Simulation summary

- R-type (parallel) bilayer GaSe sliding from the AbbA BccB state to the AbbA CaaC state, under a normal load of 2 GPa, stacking sequence read from the bottom, uppercase = anion: r²SCAN+rVV10 (remark: not checked against measurements) energy of a shear domain wall (Frenkel-Kontorova model) 1.013 eV/nm, energy of a tensile domain wall (Frenkel-Kontorova model) 1.645 eV/nm, width of a tensile domain wall (Frenkel-Kontorova model) 4.96 nm
- TiB2 (P6/mmm), AlB2-type structure, in shear on (10-10) along [-12-10], other stresses relaxed: DFT (PBEsol) (remark: the same calculation in r2SCAN missed its lab check) ideal shear strength (first peak of the true stress) 69.5 GPa
- clean β-Ga2O3(010) surface, ligand transfer O* + Hacnac → O-H* + acnac* (acnac = 4-iminopent-2-en-2-olate), which hands acnac to a top Ga atom (originally bonded to 3 O), simulation cell with a 1.37 nm² cross-section parallel to the surface: RPBE//r²SCAN+rVV10 (remark: not checked against measurements; the surface is metastable, as it has a lower form) adsorption energy before reaction (negative if bound) -0.88 eV, reaction energy (from the separated reactants to the product) -1.43 eV, reaction energy (from the separated reactants to the product, in the surface's lowest form found) -2.35 eV
- amorphous ternary oxide containing indium and gallium in a mole ratio of 1 to 5, O atom (bonded to 3 Ga; 2.54 Å from the defect) at an O vacancy holding two H (charge +2; as one H on metal and a hydroxyl; the missing O was bonded to 3 Ga; nearest metals Ga at 1.9 Å, Ga at 2.2 Å, Ga at 2.3 Å, In at 3.5 Å and Ga at 3.7 Å): LAK on r²SCAN geometries (remark: such values missed their lab check; a learned potential made the glass) quadrupole coupling C_Q of ¹⁷O 5.65 MHz